Calculated properties

Calculations on a surface Mo atom (bonded to 10 Mo, and to C of the adsorbate; level with the adsorbate-free surface's top heavy atom; one of 3 alike) beside reacted ZnMe2 (split into CH3Zn (on Mo) and CH3 (on Mo)) on bare Mo(110) (coverage 0.89 per nm²) with r2SCAN+rVV10 (remark: other products may be lower) yield a length of the shortest molybdenum–molybdenum bond of 2.66 Å, a longest Mo–Mo bond length of 3.16 Å and a bond length between surface Mo and adsorbate C of 2.42 Å.